KCu2NbSe4 [Ama2], Zr on Nb's site by the study of a defect (r2SCAN+rVV10, against HSE06's band edges) -> defect formation energy for a midgap Fermi level, minimized over the allowed atomic chemical potentials 0.61 eV
alpha-germanium nitride, Lu(Ge) center by the study of a defect (r2SCAN, against HSE06's band edges, with one trapped carrier's self-interaction removed) -> defect formation energy for a midgap Fermi level, minimized over the allowed atomic chemical potentials 2.52 eV
α-PbO2-type tin dioxide, Ni(Sn) center by the study of a defect (r2SCAN, against HSE06's band edges) -> defect formation energy for a midgap Fermi level, minimized over the allowed atomic chemical potentials 2.22 eV
K3DyAs2S8 [C2/c, No. 15], Zn(i) center by the study of a defect (r2SCAN+rVV10, against HSE06's band edges) -> defect formation energy for a midgap Fermi level, minimized over the allowed atomic chemical potentials 2.31 eV, energy to form the interstitial from its elemental reservoir at a mid-gap Fermi level 0.39 eV
ordered Ge0.1875Si0.8125 [P1, No. 1], Ir(Ge) center by the study of a defect (r2SCAN, against HSE06's band edges) -> defect formation energy for a midgap Fermi level, minimized over the allowed atomic chemical potentials 2.10 eV
silica [Ibam, No. 72], Sc(Si) center by the study of a defect (r2SCAN, against HSE06's band edges, with one trapped carrier's self-interaction removed) -> defect formation energy for a midgap Fermi level, minimized over the allowed atomic chemical potentials 1.97 eV
α-mercury sulfide, Cu(Hg) center by the study of a defect (r2SCAN+rVV10, against HSE06's band edges) -> defect formation energy for a midgap Fermi level, minimized over the allowed atomic chemical potentials 0.80 eV
CdSnSbP [Cc, No. 9], In(Sn) center by the study of a defect (r2SCAN+rVV10, against HSE06's band edges) -> defect formation energy for a midgap Fermi level, minimized over the allowed atomic chemical potentials 0.35 eV
ordered Mg0.8Cd0.2Te [P3m1, No. 156], Bi(Te) center by the study of a defect (r2SCAN+rVV10, against HSE06's band edges) -> defect formation energy for a midgap Fermi level, minimized over the allowed atomic chemical potentials 1.14 eV
O1-NiO2 [P-3m1], Ga on Ni's site by the study of a defect (r2SCAN+rVV10, against HSE06's band edges) -> defect formation energy for a midgap Fermi level, minimized over the allowed atomic chemical potentials 1.59 eV
ordered Ga0.25Al0.75Sb [P-43m, No. 215], Zn(Ga) center by the study of a defect (r2SCAN+rVV10, against HSE06's band edges) -> defect formation energy for a midgap Fermi level, minimized over the allowed atomic chemical potentials 0.01 eV
ordered AgAlSe0.5S1.5 [C2, No. 5], Pt(Al) center by the study of a defect (r2SCAN, against HSE06's band edges) -> defect formation energy for a midgap Fermi level, minimized over the allowed atomic chemical potentials 2.66 eV
beta-silver metavanadate [Cm, No. 8], Ir(V) center by the study of a defect (r2SCAN, against HSE06's band edges) -> defect formation energy for a midgap Fermi level, minimized over the allowed atomic chemical potentials 1.86 eV
GeO [P212121], interstitial H by the study of a defect (r2SCAN, against HSE06's band edges) -> defect formation energy for a midgap Fermi level, minimized over the allowed atomic chemical potentials 1.52 eV
Mg2AsN3 [Cmc21], interstitial Li by the study of a defect (r2SCAN, against HSE06's band edges, with one trapped carrier's self-interaction removed) -> defect formation energy for a midgap Fermi level, minimized over the allowed atomic chemical potentials 1.55 eV, energy to form the interstitial from its elemental reservoir at a mid-gap Fermi level 0.25 eV
MgSnAsP [I212121, No. 24], Al(i) center by the study of a defect (r2SCAN+rVV10, against HSE06's band edges) -> defect formation energy for a midgap Fermi level, minimized over the allowed atomic chemical potentials 2.89 eV, energy to form the interstitial from its elemental reservoir at a mid-gap Fermi level 1.63 eV
ordered Mg0.5Zn0.5Se [Pmn21, No. 31], Sb(Se) center by the study of a defect (r2SCAN+rVV10, against HSE06's band edges) -> defect formation energy for a midgap Fermi level, minimized over the allowed atomic chemical potentials 1.29 eV, defect formation energy at mid-gap on the lowest-energy site under the most favorable growth conditions 1.29 eV
As2Se2S [C2/m], interstitial Ni by the study of a defect (r2SCAN+rVV10, against HSE06's band edges) -> defect formation energy for a midgap Fermi level, minimized over the allowed atomic chemical potentials 1.28 eV, energy to form the interstitial from its elemental reservoir at a mid-gap Fermi level 0.39 eV
HgCd2Te3 [Cc], interstitial Ag by the study of a defect (r2SCAN+rVV10, against HSE06's band edges) -> defect formation energy for a midgap Fermi level, minimized over the allowed atomic chemical potentials 0.52 eV, energy to form the interstitial from its elemental reservoir at a mid-gap Fermi level 0.52 eV
ordered In0.25Al0.75P [P-43m, No. 215], Cu(Al) center by the study of a defect (r2SCAN, against HSE06's band edges, with one trapped carrier's self-interaction removed) -> defect formation energy for a midgap Fermi level, minimized over the allowed atomic chemical potentials 1.37 eV
6H-SiC [P63mc], Ru on Si's site by the study of a defect (r2SCAN, against HSE06's band edges) -> defect formation energy for a midgap Fermi level, minimized over the allowed atomic chemical potentials 4.20 eV, defect formation energy at mid-gap on the lowest-energy site under the most favorable growth conditions 4.18 eV
zinc silicate-IV, B(Si) center by the study of a defect (r2SCAN, against HSE06's band edges) -> defect formation energy for a midgap Fermi level, minimized over the allowed atomic chemical potentials 1.49 eV
pre-perovskite lead titanate, Mn(Ti) center by the study of a defect (r2SCAN, against HSE06's band edges) -> defect formation energy for a midgap Fermi level, minimized over the allowed atomic chemical potentials 0.33 eV
Bi2Mg4O9 [P-3c1], interstitial F by the study of a defect (r2SCAN, against HSE06's band edges) -> defect formation energy for a midgap Fermi level, minimized over the allowed atomic chemical potentials 2.42 eV, energy to form the interstitial from its elemental reservoir at a mid-gap Fermi level -0.42 eV
calciotantite (CaTa4O11), Cu(i) center by the study of a defect (r2SCAN, against HSE06's band edges) -> defect formation energy for a midgap Fermi level, minimized over the allowed atomic chemical potentials 0.89 eV, energy to form the interstitial from its elemental reservoir at a mid-gap Fermi level 0.89 eV
kesterite Cu2BeSnSe4, C(Se) center by the study of a defect (r2SCAN, against HSE06's band edges) -> defect formation energy for a midgap Fermi level, minimized over the allowed atomic chemical potentials 3.42 eV
Ag2CdSnSe3S [Cm, No. 8], Cl(i) center by the study of a defect (r2SCAN+rVV10, against HSE06's band edges) -> defect formation energy for a midgap Fermi level, minimized over the allowed atomic chemical potentials 1.91 eV, energy to form the interstitial from its elemental reservoir at a mid-gap Fermi level 0.47 eV
Mg2ZrO4 [C2/m, No. 12], P(i) center by the study of a defect (r2SCAN, against HSE06's band edges) -> defect formation energy for a midgap Fermi level, minimized over the allowed atomic chemical potentials 2.02 eV, energy to form the interstitial from its elemental reservoir at a mid-gap Fermi level 2.02 eV
2H-tungsten diselenide, Ge(Se) center by the study of a defect (r2SCAN+rVV10, against HSE06's band edges) -> defect formation energy for a midgap Fermi level, minimized over the allowed atomic chemical potentials 1.92 eV
Cd2ZnS3 [Imm2, No. 44], Li(Cd) center by the study of a defect (r2SCAN, against HSE06's band edges) -> defect formation energy for a midgap Fermi level, minimized over the allowed atomic chemical potentials 0.23 eV
ordered GaSb0.125As0.875 [F-43m, No. 216], Cu(i) center by the study of a defect (r2SCAN, against HSE06's band edges) -> defect formation energy for a midgap Fermi level, minimized over the allowed atomic chemical potentials 1.47 eV, energy to form the interstitial from its elemental reservoir at a mid-gap Fermi level 1.47 eV
SrCaZn2As3 [C2/m, No. 12], Mg(i) center by the study of a defect (r2SCAN, against HSE06's band edges) -> defect formation energy for a midgap Fermi level, minimized over the allowed atomic chemical potentials 2.27 eV, energy to form the interstitial from its elemental reservoir at a mid-gap Fermi level 0.76 eV